Relaxed structures from a DFT study of GeH4 adsorbed on bare Cu(100)

They can include metastable forms and reference structures, such as a clean host or a free molecule. Learned potentials proposed many of the starting structures, and made any amorphous part.

A slab (Cu64GeH4), relaxed in r2SCAN+rVV10 with the first 32 atoms held:
69
Lattice="10.07 0 0 0 10.07 0 0 0 22" pbc="T T F"
Cu 1.259 1.259 5
Cu 3.776 1.259 5
Cu 6.294 1.259 5
Cu 8.811 1.259 5
Cu 1.259 3.776 5
Cu 3.776 3.776 5
Cu 6.294 3.776 5
Cu 8.811 3.776 5
Cu 1.259 6.294 5
Cu 3.776 6.294 5
Cu 6.294 6.294 5
Cu 8.811 6.294 5
Cu 1.259 8.811 5
Cu 3.776 8.811 5
Cu 6.294 8.811 5
Cu 8.811 8.811 5
Cu 0 0 6.78
Cu 2.518 0 6.78
Cu 5.035 0 6.78
Cu 7.553 0 6.78
Cu 0 2.518 6.78
Cu 2.518 2.518 6.78
Cu 5.035 2.518 6.78
Cu 7.553 2.518 6.78
Cu 0 5.035 6.78
Cu 2.518 5.035 6.78
Cu 5.035 5.035 6.78
Cu 7.553 5.035 6.78
Cu 0 7.553 6.78
Cu 2.518 7.553 6.78
Cu 5.035 7.553 6.78
Cu 7.553 7.553 6.78
Cu 1.26 1.252 8.564
Cu 3.776 1.252 8.564
Cu 6.302 1.28 8.579
Cu 8.804 1.28 8.579
Cu 1.256 3.775 8.561
Cu 3.78 3.775 8.561
Cu 6.318 3.784 8.607
Cu 8.788 3.784 8.607
Cu 1.255 6.293 8.571
Cu 3.781 6.293 8.571
Cu 6.301 6.283 8.566
Cu 8.805 6.283 8.566
Cu 1.259 8.808 8.57
Cu 3.777 8.808 8.57
Cu 6.298 8.809 8.57
Cu 8.808 8.808 8.57
Cu 2.518 0.001 10.305
Cu 7.553 0.002 10.293
Cu 0.039 2.505 10.294
Cu 2.518 2.518 10.296
Cu 4.997 2.506 10.295
Cu 0.032 5.023 10.306
Cu 2.518 5.031 10.299
Cu 5.004 5.023 10.306
Cu 0.009 7.549 10.297
Cu 5.027 7.549 10.298
Cu 2.518 7.551 10.304
Cu 7.553 7.587 10.349
Cu 5.038 10.064 10.293
Cu 10.068 10.063 10.293
Cu 7.553 2.499 10.421
Cu 7.554 5.111 10.471
H 7.549 6.415 11.465
H 7.564 2.145 12.096
Ge 7.575 3.784 12.443
H 8.822 3.871 13.333
H 6.346 3.883 13.356

A slab (Cu64GeH4), relaxed in r2SCAN+rVV10 with the first 32 atoms held:
69
Lattice="10.07 0 0 0 10.07 0 0 0 22" pbc="T T F"
Cu 1.259 1.259 5
Cu 3.776 1.259 5
Cu 6.294 1.259 5
Cu 8.811 1.259 5
Cu 1.259 3.776 5
Cu 3.776 3.776 5
Cu 6.294 3.776 5
Cu 8.811 3.776 5
Cu 1.259 6.294 5
Cu 3.776 6.294 5
Cu 6.294 6.294 5
Cu 8.811 6.294 5
Cu 1.259 8.811 5
Cu 3.776 8.811 5
Cu 6.294 8.811 5
Cu 8.811 8.811 5
Cu 0 0 6.78
Cu 2.518 0 6.78
Cu 5.035 0 6.78
Cu 7.553 0 6.78
Cu 0 2.518 6.78
Cu 2.518 2.518 6.78
Cu 5.035 2.518 6.78
Cu 7.553 2.518 6.78
Cu 0 5.035 6.78
Cu 2.518 5.035 6.78
Cu 5.035 5.035 6.78
Cu 7.553 5.035 6.78
Cu 0 7.553 6.78
Cu 2.518 7.553 6.78
Cu 5.035 7.553 6.78
Cu 7.553 7.553 6.78
Cu 1.259 1.258 8.568
Cu 3.772 1.259 8.564
Cu 6.294 1.261 8.558
Cu 8.816 1.259 8.564
Cu 1.259 3.783 8.579
Cu 3.784 3.785 8.578
Cu 6.294 3.8 8.603
Cu 8.805 3.785 8.578
Cu 1.259 6.288 8.579
Cu 3.783 6.286 8.577
Cu 6.294 6.271 8.602
Cu 8.805 6.286 8.577
Cu 1.259 8.813 8.568
Cu 3.772 8.812 8.565
Cu 6.294 8.81 8.559
Cu 8.816 8.812 8.565
Cu 2.519 0 10.302
Cu 5.038 0.001 10.296
Cu 7.549 0.001 10.296
Cu 10.069 0 10.302
Cu 0 2.515 10.294
Cu 2.518 2.515 10.294
Cu 5.035 2.481 10.294
Cu 7.553 2.481 10.293
Cu 0.003 5.035 10.338
Cu 2.516 5.035 10.338
Cu 0 7.555 10.294
Cu 2.518 7.555 10.294
Cu 5.035 7.59 10.293
Cu 7.553 7.59 10.293
Cu 4.997 5.035 10.413
Cu 7.591 5.035 10.413
H 4.515 5.04 11.931
H 8.073 5.04 11.93
Ge 6.294 5.042 12.412
H 6.294 3.796 13.302
H 6.294 6.292 13.295

A slab (Cu64GeH4), relaxed in r2SCAN+rVV10 with the first 32 atoms held:
69
Lattice="10.07 0 0 0 10.07 0 0 0 22" pbc="T T F"
Cu 1.259 1.259 5
Cu 3.776 1.259 5
Cu 6.294 1.259 5
Cu 8.811 1.259 5
Cu 1.259 3.776 5
Cu 3.776 3.776 5
Cu 6.294 3.776 5
Cu 8.811 3.776 5
Cu 1.259 6.294 5
Cu 3.776 6.294 5
Cu 6.294 6.294 5
Cu 8.811 6.294 5
Cu 1.259 8.811 5
Cu 3.776 8.811 5
Cu 6.294 8.811 5
Cu 8.811 8.811 5
Cu 0 0 6.78
Cu 2.518 0 6.78
Cu 5.035 0 6.78
Cu 7.553 0 6.78
Cu 0 2.518 6.78
Cu 2.518 2.518 6.78
Cu 5.035 2.518 6.78
Cu 7.553 2.518 6.78
Cu 0 5.035 6.78
Cu 2.518 5.035 6.78
Cu 5.035 5.035 6.78
Cu 7.553 5.035 6.78
Cu 0 7.553 6.78
Cu 2.518 7.553 6.78
Cu 5.035 7.553 6.78
Cu 7.553 7.553 6.78
Cu 1.259 1.258 8.568
Cu 3.772 1.258 8.564
Cu 6.294 1.261 8.558
Cu 8.816 1.258 8.564
Cu 1.259 3.782 8.578
Cu 3.784 3.785 8.578
Cu 6.294 3.8 8.603
Cu 8.804 3.785 8.579
Cu 1.259 6.288 8.578
Cu 3.784 6.285 8.578
Cu 6.294 6.271 8.603
Cu 8.804 6.285 8.578
Cu 1.259 8.813 8.569
Cu 3.772 8.812 8.565
Cu 6.294 8.81 8.558
Cu 8.816 8.812 8.565
Cu 2.519 0 10.303
Cu 5.039 0 10.296
Cu 7.549 0 10.296
Cu 10.069 0 10.303
Cu 0 2.516 10.294
Cu 2.517 2.516 10.294
Cu 5.035 2.48 10.293
Cu 7.553 2.48 10.293
Cu 0.003 5.035 10.337
Cu 2.514 5.035 10.337
Cu 0 7.555 10.295
Cu 2.518 7.555 10.294
Cu 5.035 7.59 10.293
Cu 7.553 7.59 10.293
Cu 4.997 5.035 10.415
Cu 7.59 5.035 10.416
H 4.516 5.033 11.933
H 8.069 5.033 11.934
Ge 6.293 5.032 12.417
H 6.292 3.782 13.3
H 6.292 6.278 13.306

A slab (Cu64GeH4), relaxed in r2SCAN+rVV10 with the first 32 atoms held:
69
Lattice="10.07 0 0 0 10.07 0 0 0 22" pbc="T T F"
Cu 1.259 1.259 5
Cu 3.776 1.259 5
Cu 6.294 1.259 5
Cu 8.811 1.259 5
Cu 1.259 3.776 5
Cu 3.776 3.776 5
Cu 6.294 3.776 5
Cu 8.811 3.776 5
Cu 1.259 6.294 5
Cu 3.776 6.294 5
Cu 6.294 6.294 5
Cu 8.811 6.294 5
Cu 1.259 8.811 5
Cu 3.776 8.811 5
Cu 6.294 8.811 5
Cu 8.811 8.811 5
Cu 0 0 6.78
Cu 2.518 0 6.78
Cu 5.035 0 6.78
Cu 7.553 0 6.78
Cu 0 2.518 6.78
Cu 2.518 2.518 6.78
Cu 5.035 2.518 6.78
Cu 7.553 2.518 6.78
Cu 0 5.035 6.78
Cu 2.518 5.035 6.78
Cu 5.035 5.035 6.78
Cu 7.553 5.035 6.78
Cu 0 7.553 6.78
Cu 2.518 7.553 6.78
Cu 5.035 7.553 6.78
Cu 7.553 7.553 6.78
Cu 1.268 1.266 8.578
Cu 3.768 1.266 8.578
Cu 6.295 1.255 8.564
Cu 8.811 1.255 8.565
Cu 1.282 3.776 8.603
Cu 3.753 3.776 8.603
Cu 6.293 3.776 8.558
Cu 8.813 3.776 8.559
Cu 1.268 6.287 8.578
Cu 3.768 6.287 8.578
Cu 6.295 6.298 8.564
Cu 8.811 6.298 8.565
Cu 1.265 8.811 8.578
Cu 3.771 8.811 8.579
Cu 6.295 8.812 8.569
Cu 8.81 8.812 8.569
Cu 5.037 0 10.294
Cu 7.553 0.002 10.303
Cu 10.068 0 10.294
Cu 5.073 2.517 10.293
Cu 7.553 2.521 10.296
Cu 10.033 2.517 10.293
Cu 5.073 5.036 10.293
Cu 7.553 5.032 10.296
Cu 10.033 5.036 10.293
Cu 2.518 7.555 10.338
Cu 5.037 7.553 10.294
Cu 7.553 7.551 10.303
Cu 10.068 7.553 10.294
Cu 2.518 10.067 10.338
Cu 2.518 2.479 10.415
Cu 2.518 5.073 10.414
H 2.518 1.999 11.934
H 2.518 5.56 11.931
Ge 2.517 3.778 12.415
H 1.268 3.779 13.3
H 3.764 3.779 13.303

A slab (Cu64GeH4), relaxed in r2SCAN+rVV10 with the first 32 atoms held:
69
Lattice="10.07 0 0 0 10.07 0 0 0 22" pbc="T T F"
Cu 1.259 1.259 5
Cu 3.776 1.259 5
Cu 6.294 1.259 5
Cu 8.811 1.259 5
Cu 1.259 3.776 5
Cu 3.776 3.776 5
Cu 6.294 3.776 5
Cu 8.811 3.776 5
Cu 1.259 6.294 5
Cu 3.776 6.294 5
Cu 6.294 6.294 5
Cu 8.811 6.294 5
Cu 1.259 8.811 5
Cu 3.776 8.811 5
Cu 6.294 8.811 5
Cu 8.811 8.811 5
Cu 0 0 6.78
Cu 2.518 0 6.78
Cu 5.035 0 6.78
Cu 7.553 0 6.78
Cu 0 2.518 6.78
Cu 2.518 2.518 6.78
Cu 5.035 2.518 6.78
Cu 7.553 2.518 6.78
Cu 0 5.035 6.78
Cu 2.518 5.035 6.78
Cu 5.035 5.035 6.78
Cu 7.553 5.035 6.78
Cu 0 7.553 6.78
Cu 2.518 7.553 6.78
Cu 5.035 7.553 6.78
Cu 7.553 7.553 6.78
Cu 1.273 6.285 8.532
Cu 3.776 6.296 8.549
Cu 1.268 1.273 8.576
Cu 3.78 1.284 8.607
Cu 6.287 1.268 8.585
Cu 8.811 1.252 8.553
Cu 1.275 3.777 8.581
Cu 3.764 3.76 8.604
Cu 6.279 3.775 8.58
Cu 8.827 3.793 8.575
Cu 6.278 6.284 8.582
Cu 8.81 6.302 8.563
Cu 1.251 8.812 8.558
Cu 3.766 8.804 8.578
Cu 6.298 8.809 8.561
Cu 8.821 8.8 8.592
Cu 0.005 0.006 10.296
Cu 7.551 0.004 10.303
Cu 7.594 2.515 10.299
Cu 10.033 2.521 10.299
Cu 7.556 5.037 10.292
Cu 0.019 5.059 10.328
Cu 0.011 7.545 10.346
Cu 2.498 7.555 10.332
Cu 5.026 7.56 10.299
Cu 7.549 7.55 10.307
Cu 2.51 10.044 10.297
Cu 5.045 10.042 10.303
Cu 2.411 2.477 10.411
Cu 5.145 2.472 10.412
Cu 2.522 5.097 10.398
Cu 5.017 5.074 10.355
H 1.257 6.285 10.988
Ge 3.775 3.735 12.05
H 2.57 2.543 12.059
H 4.986 2.55 12.053
H 3.78 3.984 13.564

A slab (Cu64GeH4), relaxed in r2SCAN+rVV10 with the first 32 atoms held:
69
Lattice="10.07 0 0 0 10.07 0 0 0 22" pbc="T T F"
Cu 1.259 1.259 5
Cu 3.776 1.259 5
Cu 6.294 1.259 5
Cu 8.811 1.259 5
Cu 1.259 3.776 5
Cu 3.776 3.776 5
Cu 6.294 3.776 5
Cu 8.811 3.776 5
Cu 1.259 6.294 5
Cu 3.776 6.294 5
Cu 6.294 6.294 5
Cu 8.811 6.294 5
Cu 1.259 8.811 5
Cu 3.776 8.811 5
Cu 6.294 8.811 5
Cu 8.811 8.811 5
Cu 0 0 6.78
Cu 2.518 0 6.78
Cu 5.035 0 6.78
Cu 7.553 0 6.78
Cu 0 2.518 6.78
Cu 2.518 2.518 6.78
Cu 5.035 2.518 6.78
Cu 7.553 2.518 6.78
Cu 0 5.035 6.78
Cu 2.518 5.035 6.78
Cu 5.035 5.035 6.78
Cu 7.553 5.035 6.78
Cu 0 7.553 6.78
Cu 2.518 7.553 6.78
Cu 5.035 7.553 6.78
Cu 7.553 7.553 6.78
Cu 1.258 1.259 8.569
Cu 3.782 1.259 8.578
Cu 6.289 1.259 8.578
Cu 8.813 1.259 8.569
Cu 1.258 3.772 8.565
Cu 3.785 3.784 8.579
Cu 6.285 3.784 8.578
Cu 8.812 3.772 8.565
Cu 1.26 6.294 8.558
Cu 3.799 6.294 8.603
Cu 6.271 6.294 8.602
Cu 8.809 6.294 8.559
Cu 1.258 8.815 8.565
Cu 3.785 8.804 8.578
Cu 6.285 8.804 8.578
Cu 8.812 8.816 8.565
Cu 2.516 0 10.295
Cu 5.036 0.003 10.337
Cu 7.555 0 10.295
Cu 0 2.519 10.303
Cu 2.516 2.518 10.295
Cu 5.036 2.515 10.336
Cu 7.555 2.518 10.295
Cu 0 5.038 10.296
Cu 2.479 5.035 10.294
Cu 7.589 5.035 10.293
Cu 0 7.549 10.296
Cu 2.48 7.553 10.294
Cu 7.589 7.553 10.294
Cu 0 10.069 10.303
Cu 5.034 4.998 10.414
Cu 5.034 7.59 10.414
H 5.036 4.524 11.937
H 5.036 8.07 11.934
Ge 5.038 6.295 12.417
H 3.796 6.295 13.311
H 6.293 6.295 13.294

A slab (Cu64GeH4), relaxed in r2SCAN+rVV10 with the first 32 atoms held:
69
Lattice="10.07 0 0 0 10.07 0 0 0 22" pbc="T T F"
Cu 1.259 1.259 5
Cu 3.776 1.259 5
Cu 6.294 1.259 5
Cu 8.811 1.259 5
Cu 1.259 3.776 5
Cu 3.776 3.776 5
Cu 6.294 3.776 5
Cu 8.811 3.776 5
Cu 1.259 6.294 5
Cu 3.776 6.294 5
Cu 6.294 6.294 5
Cu 8.811 6.294 5
Cu 1.259 8.811 5
Cu 3.776 8.811 5
Cu 6.294 8.811 5
Cu 8.811 8.811 5
Cu 0 0 6.78
Cu 2.518 0 6.78
Cu 5.035 0 6.78
Cu 7.553 0 6.78
Cu 0 2.518 6.78
Cu 2.518 2.518 6.78
Cu 5.035 2.518 6.78
Cu 7.553 2.518 6.78
Cu 0 5.035 6.78
Cu 2.518 5.035 6.78
Cu 5.035 5.035 6.78
Cu 7.553 5.035 6.78
Cu 0 7.553 6.78
Cu 2.518 7.553 6.78
Cu 5.035 7.553 6.78
Cu 7.553 7.553 6.78
Cu 1.26 1.259 8.568
Cu 3.775 1.259 8.569
Cu 6.3 1.259 8.578
Cu 8.806 1.259 8.579
Cu 1.259 3.772 8.565
Cu 3.776 3.772 8.565
Cu 6.303 3.784 8.578
Cu 8.803 3.784 8.578
Cu 1.257 6.294 8.558
Cu 3.778 6.294 8.558
Cu 6.317 6.294 8.602
Cu 8.788 6.294 8.603
Cu 1.259 8.816 8.565
Cu 3.776 8.816 8.565
Cu 6.303 8.804 8.578
Cu 8.803 8.804 8.578
Cu 0.002 0 10.295
Cu 5.033 0.001 10.294
Cu 7.552 0.003 10.337
Cu 0.002 2.518 10.295
Cu 2.518 2.519 10.303
Cu 5.033 2.517 10.294
Cu 7.553 2.515 10.337
Cu 0.037 5.035 10.293
Cu 2.517 5.039 10.296
Cu 4.997 5.035 10.293
Cu 2.517 7.549 10.296
Cu 0.037 7.553 10.293
Cu 4.997 7.554 10.293
Cu 2.518 10.069 10.303
Cu 7.552 4.997 10.414
Cu 7.552 7.591 10.414
H 7.545 4.518 11.933
H 7.544 8.072 11.932
Ge 7.541 6.294 12.416
H 6.288 6.295 13.294
H 8.784 6.295 13.309

A slab (Cu64GeH4), relaxed in r2SCAN+rVV10 with the first 32 atoms held:
69
Lattice="10.07 0 0 0 10.07 0 0 0 22" pbc="T T F"
Cu 1.259 1.259 5
Cu 3.776 1.259 5
Cu 6.294 1.259 5
Cu 8.811 1.259 5
Cu 1.259 3.776 5
Cu 3.776 3.776 5
Cu 6.294 3.776 5
Cu 8.811 3.776 5
Cu 1.259 6.294 5
Cu 3.776 6.294 5
Cu 6.294 6.294 5
Cu 8.811 6.294 5
Cu 1.259 8.811 5
Cu 3.776 8.811 5
Cu 6.294 8.811 5
Cu 8.811 8.811 5
Cu 0 0 6.78
Cu 2.518 0 6.78
Cu 5.035 0 6.78
Cu 7.553 0 6.78
Cu 0 2.518 6.78
Cu 2.518 2.518 6.78
Cu 5.035 2.518 6.78
Cu 7.553 2.518 6.78
Cu 0 5.035 6.78
Cu 2.518 5.035 6.78
Cu 5.035 5.035 6.78
Cu 7.553 5.035 6.78
Cu 0 7.553 6.78
Cu 2.518 7.553 6.78
Cu 5.035 7.553 6.78
Cu 7.553 7.553 6.78
Cu 1.262 1.26 8.569
Cu 3.784 1.27 8.569
Cu 6.288 1.27 8.563
Cu 8.806 1.261 8.572
Cu 1.263 3.778 8.561
Cu 3.802 3.767 8.609
Cu 6.272 3.77 8.605
Cu 8.809 3.778 8.562
Cu 1.259 6.3 8.564
Cu 3.784 6.272 8.579
Cu 6.287 6.274 8.578
Cu 8.813 6.301 8.563
Cu 1.258 8.814 8.57
Cu 3.78 8.815 8.571
Cu 6.289 8.815 8.569
Cu 8.811 8.816 8.57
Cu 2.507 0.003 10.297
Cu 7.558 0.005 10.298
Cu 10.068 0.002 10.304
Cu 0.002 2.522 10.299
Cu 2.488 2.528 10.304
Cu 7.587 2.532 10.309
Cu 0.001 5.035 10.296
Cu 2.48 5.046 10.296
Cu 7.592 5.05 10.294
Cu 0.001 7.552 10.305
Cu 2.52 7.559 10.294
Cu 5.035 7.551 10.293
Cu 7.551 7.561 10.292
Cu 5.033 10.036 10.349
Cu 5.032 5.054 10.421
Cu 5.043 2.441 10.472
H 5.103 1.137 11.463
H 5.074 5.409 12.095
Ge 5.133 3.771 12.441
H 6.41 3.715 13.29
H 3.939 3.645 13.396

A slab (Cu64GeH4), relaxed in r2SCAN+rVV10 with the first 32 atoms held:
69
Lattice="10.07 0 0 0 10.07 0 0 0 22" pbc="T T F"
Cu 1.259 1.259 5
Cu 3.776 1.259 5
Cu 6.294 1.259 5
Cu 8.811 1.259 5
Cu 1.259 3.776 5
Cu 3.776 3.776 5
Cu 6.294 3.776 5
Cu 8.811 3.776 5
Cu 1.259 6.294 5
Cu 3.776 6.294 5
Cu 6.294 6.294 5
Cu 8.811 6.294 5
Cu 1.259 8.811 5
Cu 3.776 8.811 5
Cu 6.294 8.811 5
Cu 8.811 8.811 5
Cu 0 0 6.78
Cu 2.518 0 6.78
Cu 5.035 0 6.78
Cu 7.553 0 6.78
Cu 0 2.518 6.78
Cu 2.518 2.518 6.78
Cu 5.035 2.518 6.78
Cu 7.553 2.518 6.78
Cu 0 5.035 6.78
Cu 2.518 5.035 6.78
Cu 5.035 5.035 6.78
Cu 7.553 5.035 6.78
Cu 0 7.553 6.78
Cu 2.518 7.553 6.78
Cu 5.035 7.553 6.78
Cu 7.553 7.553 6.78
Cu 1.264 1.259 8.578
Cu 3.771 1.259 8.579
Cu 6.295 1.259 8.568
Cu 8.81 1.259 8.569
Cu 1.268 3.784 8.578
Cu 3.768 3.784 8.578
Cu 6.294 3.772 8.565
Cu 8.811 3.772 8.565
Cu 1.282 6.294 8.603
Cu 3.753 6.294 8.603
Cu 6.292 6.294 8.558
Cu 8.813 6.294 8.559
Cu 1.268 8.804 8.578
Cu 3.768 8.804 8.578
Cu 6.294 8.816 8.565
Cu 8.811 8.816 8.565
Cu 2.518 0.003 10.337
Cu 5.037 0 10.295
Cu 10.068 0 10.295
Cu 2.518 2.515 10.337
Cu 5.037 2.518 10.295
Cu 7.553 2.519 10.303
Cu 10.068 2.518 10.295
Cu 5.073 5.035 10.294
Cu 7.553 5.039 10.296
Cu 10.033 5.035 10.294
Cu 7.553 7.549 10.296
Cu 5.073 7.553 10.294
Cu 10.033 7.553 10.294
Cu 7.553 10.069 10.303
Cu 2.518 4.997 10.414
Cu 2.518 7.59 10.414
H 2.518 4.518 11.934
H 2.518 8.07 11.933
Ge 2.519 6.294 12.416
H 1.272 6.294 13.303
H 3.767 6.294 13.302

A slab (Cu64GeH4), relaxed in rev-vdW-DF2 with the first 32 atoms held:
69
Lattice="10.204 0 0 0 10.204 0 0 0 22.2926" pbc="T T F"
Cu 1.276 1.276 5.067
Cu 3.826 1.276 5.067
Cu 6.378 1.276 5.067
Cu 8.928 1.276 5.067
Cu 1.276 3.826 5.067
Cu 3.826 3.826 5.067
Cu 6.378 3.826 5.067
Cu 8.928 3.826 5.067
Cu 1.276 6.378 5.067
Cu 3.826 6.378 5.067
Cu 6.378 6.378 5.067
Cu 8.928 6.378 5.067
Cu 1.276 8.928 5.067
Cu 3.826 8.928 5.067
Cu 6.378 8.928 5.067
Cu 8.928 8.928 5.067
Cu 0 0 6.87
Cu 2.551 0 6.87
Cu 5.102 0 6.87
Cu 7.653 0 6.87
Cu 0 2.551 6.87
Cu 2.551 2.551 6.87
Cu 5.102 2.551 6.87
Cu 7.653 2.551 6.87
Cu 0 5.102 6.87
Cu 2.551 5.102 6.87
Cu 5.102 5.102 6.87
Cu 7.653 5.102 6.87
Cu 0 7.653 6.87
Cu 2.551 7.653 6.87
Cu 5.102 7.653 6.87
Cu 7.653 7.653 6.87
Cu 1.29 6.368 8.638
Cu 1.285 1.288 8.686
Cu 3.83 1.302 8.718
Cu 6.37 1.285 8.694
Cu 8.928 1.268 8.663
Cu 1.294 3.826 8.693
Cu 3.814 3.81 8.714
Cu 6.361 3.826 8.692
Cu 8.943 3.843 8.684
Cu 3.827 6.378 8.659
Cu 6.362 6.368 8.693
Cu 8.927 6.386 8.674
Cu 1.267 8.929 8.668
Cu 3.817 8.921 8.686
Cu 6.383 8.926 8.671
Cu 8.938 8.917 8.702
Cu 0.004 0.003 10.431
Cu 7.651 0.004 10.438
Cu 7.694 2.549 10.432
Cu 10.165 2.554 10.433
Cu 7.657 5.104 10.427
Cu 5.093 7.661 10.434
Cu 7.651 7.651 10.443
Cu 2.543 10.175 10.431
Cu 5.111 10.175 10.436
Cu 2.442 2.503 10.539
Cu 5.213 2.501 10.539
Cu 0.02 5.124 10.461
Cu 5.085 5.145 10.486
Cu 2.555 5.166 10.533
Cu 0.011 7.643 10.48
Cu 2.532 7.656 10.463
H 1.274 6.354 11.109
H 2.614 2.58 12.199
H 5.045 2.605 12.193
Ge 3.819 3.801 12.21
H 3.823 4.007 13.751

A slab (Cu64GeH4), relaxed in vdW-DF2 with the first 32 atoms held:
69
Lattice="10.6168 0 0 0 10.6168 0 0 0 23.1946" pbc="T T F"
Cu 1.327 1.327 5.271
Cu 3.981 1.327 5.271
Cu 6.636 1.327 5.271
Cu 9.289 1.327 5.271
Cu 1.327 3.981 5.271
Cu 3.981 3.981 5.271
Cu 6.636 3.981 5.271
Cu 9.289 3.981 5.271
Cu 1.327 6.636 5.271
Cu 3.981 6.636 5.271
Cu 6.636 6.636 5.271
Cu 9.289 6.636 5.271
Cu 1.327 9.289 5.271
Cu 3.981 9.289 5.271
Cu 6.636 9.289 5.271
Cu 9.289 9.289 5.271
Cu 0 0 7.148
Cu 2.655 0 7.148
Cu 5.308 0 7.148
Cu 7.963 0 7.148
Cu 0 2.655 7.148
Cu 2.655 2.655 7.148
Cu 5.308 2.655 7.148
Cu 7.963 2.655 7.148
Cu 0 5.308 7.148
Cu 2.655 5.308 7.148
Cu 5.308 5.308 7.148
Cu 7.963 5.308 7.148
Cu 0 7.963 7.148
Cu 2.655 7.963 7.148
Cu 5.308 7.963 7.148
Cu 7.963 7.963 7.148
Cu 1.346 1.34 9.028
Cu 6.632 1.334 9.037
Cu 9.293 1.318 9
Cu 1.358 3.985 9.046
Cu 9.316 4.015 9.036
Cu 1.338 6.631 9.025
Cu 3.952 6.611 9.034
Cu 6.605 6.615 9.047
Cu 9.304 6.636 9.043
Cu 1.312 9.291 9.006
Cu 3.991 9.295 8.999
Cu 6.648 9.279 9.013
Cu 9.283 9.288 9.03
Cu 4 1.367 9.081
Cu 3.956 3.965 9.083
Cu 6.594 3.974 9.063
Cu 0.003 0.009 10.842
Cu 10.582 2.624 10.83
Cu 8.043 2.658 10.834
Cu 7.955 5.317 10.831
Cu 2.663 8.027 10.823
Cu 5.307 7.977 10.845
Cu 10.604 8.013 10.847
Cu 2.654 10.574 10.836
Cu 5.322 10.556 10.841
Cu 7.964 0.005 10.85
Cu 2.536 2.524 10.949
Cu 10.608 5.33 10.939
Cu 5.253 5.378 10.93
Cu 7.956 7.962 10.859
Cu 5.501 2.521 10.985
Cu 2.627 5.428 11.045
H 1.259 5.445 12.009
H 2.829 2.888 12.619
H 5.231 2.795 12.657
Ge 4.064 4.023 12.78
H 4.059 4.121 14.345

A slab (Cu64GeH4), relaxed in RPBE with the first 32 atoms held:
69
Lattice="10.3882 0 0 0 10.3882 0 0 0 22.6952" pbc="T T F"
Cu 1.299 1.299 5.158
Cu 3.895 1.299 5.158
Cu 6.493 1.299 5.158
Cu 9.089 1.299 5.158
Cu 1.299 3.895 5.158
Cu 3.895 3.895 5.158
Cu 6.493 3.895 5.158
Cu 9.089 3.895 5.158
Cu 1.299 6.493 5.158
Cu 3.895 6.493 5.158
Cu 6.493 6.493 5.158
Cu 9.089 6.493 5.158
Cu 1.299 9.089 5.158
Cu 3.895 9.089 5.158
Cu 6.493 9.089 5.158
Cu 9.089 9.089 5.158
Cu 0 0 6.994
Cu 2.598 0 6.994
Cu 5.194 0 6.994
Cu 7.792 0 6.994
Cu 0 2.598 6.994
Cu 2.598 2.598 6.994
Cu 5.194 2.598 6.994
Cu 7.792 2.598 6.994
Cu 0 5.194 6.994
Cu 2.598 5.194 6.994
Cu 5.194 5.194 6.994
Cu 7.792 5.194 6.994
Cu 0 7.792 6.994
Cu 2.598 7.792 6.994
Cu 5.194 7.792 6.994
Cu 7.792 7.792 6.994
Cu 1.311 1.314 8.846
Cu 9.089 1.289 8.818
Cu 9.106 3.915 8.84
Cu 1.315 6.481 8.791
Cu 3.896 6.492 8.815
Cu 9.087 6.502 8.83
Cu 1.289 9.09 8.823
Cu 3.884 9.081 8.842
Cu 6.499 9.087 8.826
Cu 3.899 1.329 8.88
Cu 6.481 1.312 8.854
Cu 1.32 3.894 8.852
Cu 3.882 3.879 8.87
Cu 6.472 3.895 8.852
Cu 6.475 6.481 8.852
Cu 9.1 9.077 8.86
Cu 0.004 0.003 10.609
Cu 7.789 0.005 10.615
Cu 7.835 2.594 10.607
Cu 10.348 2.601 10.608
Cu 0.026 5.221 10.64
Cu 7.796 5.197 10.604
Cu 2.574 7.79 10.642
Cu 5.183 7.799 10.611
Cu 7.79 7.79 10.621
Cu 2.588 10.355 10.606
Cu 5.205 10.357 10.611
Cu 5.31 2.55 10.739
Cu 2.484 2.551 10.737
Cu 5.169 5.236 10.677
Cu 2.604 5.259 10.726
Cu 0.014 7.779 10.661
H 1.3 6.482 11.261
H 2.683 2.644 12.411
H 5.121 2.677 12.405
Ge 3.887 3.861 12.424
H 3.893 4.065 13.971
